formula; symmetry; theory; remark; result
RbMg4P3; P4/mmm; r²SCAN's bands fitted to HSE06's (with spin-orbit coupling); -; band-gap energy of the bands employed, from HSE06 with spin-orbit coupling (SOC) 1.92 eV
manganese gallium carbide Mn6Ga2C; P4/mmm, tetragonal; PBEsol, quasi-harmonic to first order; relaxed again to a c axis 7% shorter than its try's; "average linear thermal expansion coefficient at 300 K (PBEsol) 8.38 ×10⁻⁶ K⁻¹; average linear thermal expansion coefficient from 300 to 1000 K calculated with PBEsol 8.8 ×10⁻⁶ K⁻¹; thermodynamic Gruneisen parameter γ_th from PBEsol at T = 300 K 1.15; PBEsol thermal pressure coefficient at 300 K 3.81 MPa/K"
Ti2Nb5Mo4; I4/mmm; DFT-r2SCAN; -; atomic volume 17 Å³ per atom
CuGaSnS4; I-4; r²SCANh; -; calculated band gap 2.0 eV